Calculated properties

| formula | symmetry | case | method | average volume per atom [Å3/atom] |
|---|---|---|---|---|
| Hf₂Nb₂C₃N | No. 160 | - | PET-MAD-S 1.6 (machine-learned potential) | 12 |
| cubic perovskite strontium hafnate | - | - | WC | 14 |
| Sr₂HfRuO₆ | No. 87 | +1% biaxial strain in the (100) plane | GGA-PBEsol | 13 |
| Mg₃Zn₄O₇ | No. 160 | R3m order with 14% unlike pairs | GGA-PBE | 12 |
| Ag₃CuIn₈ | No. 21 | -4.5% biaxial strain in the (001) plane | PET-MAD-S 1.6 (machine-learned potential) | 21 |
| SrCaRu2O6 | I-42m | - | SevenNet-0 (machine-learned potential) | 12 |
| TiNbN2 | P4/mmm | -0.5% uniaxial strain along [110] | GGA-PBE | 10 |
| Mo2RuCoSi2 | Pmmm | -2.4% biaxial strain in the (001) plane | GGA-PBE | 15 |